Simulation summary

Rb3BAs2 (C2/c); PET-MAD-S 1.6 (machine-learned potential); lowest Γ-point phonon frequency excluding acoustic modes (imaginary reported as negative): 44.17 1/cm
iron monoboride (Cmcm), +2.25% shear, axes [100] and [001]; DFT-HSE06 (remark: doubtful: the cell isn't fully relaxed); lowest Γ-point phonon frequency excluding acoustic modes (imaginary reported as negative): -398.6 1/cm